DFT results

A (10-10)-oriented surface of GeTaW (P-62m) (slab thickness = 6.1 Å) was studied in r²SCAN+SOC (remark: doubtful: it includes the strain energy of another functional's geometry), where its surface energy σ equals 2.49 J/m^2.
A (100)-oriented surface of ordered CdSe0.5Te0.5 (Pmn2_1) (slab thickness = 6.7 Å) was studied in r2SCAN meta-GGA, where its surface energy σ equals 0.32 J/m^2.
A (010)-oriented surface of S3SbY (P2_1/m) (slab thickness = 10.1 Å) was studied in r²SCAN+SOC (remark: doubtful: it includes the strain energy of another functional's geometry), where its surface energy σ equals 0.44 J/m^2.
A (11-20)-oriented surface of AsBa2GePt6 (R-3m) (slab thickness = 6.7 Å) was studied in r2SCAN meta-GGA, where its surface energy σ equals 0.88 J/m^2.
A (11-20)-oriented surface of AlCuTi (P-6m2) (slab thickness = 6.3 Å) was studied in DFT-LDA (remark: doubtful: it includes the strain energy of another functional's geometry), where its surface energy σ equals 2.11 J/m^2.
A (001)-oriented surface of Al2BaPt (Cmcm) (slab thickness = 14.6 Å) was studied in rMS-RPBEl (remark: doubtful: it includes the strain energy of another functional's geometry), where its surface energy σ equals 0.92 J/m^2.
Within HSE06 hybrid DFT, a (100)-oriented surface of Co5Fe2Ge (Pbam) (slab thickness = 9.7 Å) (remark: doubtful: it includes the strain energy of another functional's geometry) is found to have a surface energy σ of 1.86 J/m^2.
A (001)-oriented surface of GeMg2O4 (Fddd) (slab thickness = 13.5 Å) was studied in HISS (remark: doubtful: it includes the strain energy of another functional's geometry), where its surface energy σ equals 1.19 J/m^2.
The (110) surface of ScZrNi2 (Fm-3m) (8.9 Å film) was studied in HSE06 hybrid DFT (remark: doubtful: it includes the strain energy of another functional's geometry), where its surface energy σ equals 1.33 J/m^2.
Within r2SCAN meta-GGA, a (11-20)-oriented surface of Ca2In6Mg (P-3m1) (slab thickness = 9.6 Å) is found to have a surface energy σ of 0.68 J/m^2.
A (10-10)-oriented surface of PbSe (P6_3/mmc) (slab thickness = 10.9 Å) was studied in HSE12+SOC (remark: doubtful: it includes the strain energy of another functional's geometry), where its surface energy σ equals 0.25 J/m^2.
The (110) surface of Mo3Cr (P4/mmm) (6.5 Å film) was studied in HSE06 hybrid DFT (remark: doubtful: it includes the strain energy of another functional's geometry), where its surface energy σ equals 3.37 J/m^2.
Within WC, a (110)-oriented surface of BaBiCu (I4_1md) (slab thickness = 10.0 Å) (remark: doubtful: it includes the strain energy of another functional's geometry) is found to have a surface energy σ of 0.65 J/m^2.
A (11-20)-oriented surface of CoFe2Ni3 (P-3m1) (slab thickness = 6.2 Å) was studied in HSEsol (remark: doubtful: it includes the strain energy of another functional's geometry), where its surface energy σ equals 1.95 J/m^2.
Within HSE06 hybrid DFT, a (0001)-oriented surface of Nb2W5 (R-3m) (slab thickness = 19.3 Å) (remark: doubtful: it includes the strain energy of another functional's geometry) is found to have a surface energy σ of 3.82 J/m^2.
A (001)-oriented surface of InO4W (P2_1/c) (slab thickness = 10.6 Å) was studied in PET-OMAD-S (machine-learned potential), where its surface energy σ equals 0.63 J/m^2.